First-principles data

formula & case & method & remark & ΔG of the product complex vs. separated reactants (25 °C) [kJ mol⁻¹] \\
\hline
cleavage of the Si–Sn bond by aqueous OH⁻ in the SiH3-SnH3 cluster model of SiGeSn & 3 additional explicit water molecules, 1 M etchant, associative mechanism & LC-ωPBE-D3(BJ)/SMD//B3LYP-D4 & this method missed its lab check; a structure keeps a stray imaginary mode & -53.0 \\
Ge–H bond cleavage by F⁻ in the germanium cluster model Ge(GeH3)(OH)2–H in aqueous solution & 3 additional explicit water molecules, 1 M etchant, associative mechanism & r2SCAN-D4/SMD//B3LYP-D4 & this method missed its lab check & 2.0 \\
H3PO4-assisted water attack on the H-rich nitride or polysilazane model cluster SiH(NH2)2-NHSiH3 in the aqueous phase with rupture of the Si–N bond & 3 additional explicit water molecules, 1 M etchant, associative mechanism & ωB97M-V/SMD//B3LYP-D4 & this method missed its lab check & -96.2 \\
the aqueous cleavage of the Si-O bond of Si(OH)2F-OSi(OH)3 (a cluster model of SiO2) by H2O2 (keeping its O-O bond) & 3 further explicit waters, etchant at 1 mol/L, associative path & PBE0-D3(BJ)/SMD//B3LYP-D4 & this method missed its lab check & 39.7 \\
aqueous Ga(OH)2(H2O)-AsH2 + H3PO4 reaction (Ga–As cleavage, GaAs cluster model) & 4 additional explicit waters, etchant concentration 1 mol/L, via initial coordination of the entering group to the metal & r2SCAN-D4/SMD//B3LYP-D4 & this method missed its lab check; includes the metal's uptake of water; the metal may hold too few waters & -22.1 \\
aqueous InCl2(H2O)-AsH2 + H3PO4 reaction (In–As cleavage, InAs cluster model) & 3 additional explicit waters, etchant concentration 1 mol/L, via initial coordination of the entering group to the metal & ωB97M-V/C-PCM//B3LYP-D4 & this method missed its lab check; includes the metal's uptake of water; the metal may hold too few waters & 24.1 \\
Si–Si scission by HF2⁻(aq) at Si(OH)F-Si in a Si(100) cluster model (edge site, H-terminated Si10 cage) & 3 additional explicit water molecules, 1 M etchant, associative mechanism & ωB97M-V/C-PCM//B3LYP-D4 & this method missed its lab check & -107.8 \\
the aqueous cleavage of the Si-H bond of Si(OSiH3)2(SiH3)-H (a cluster model of silicon's native oxide) by HF2⁻ & 3 further explicit waters, etchant at 1 mol/L, associative path & ωB97M-V/C-PCM//B3LYP-D4 & this method missed its lab check & -96.3 \\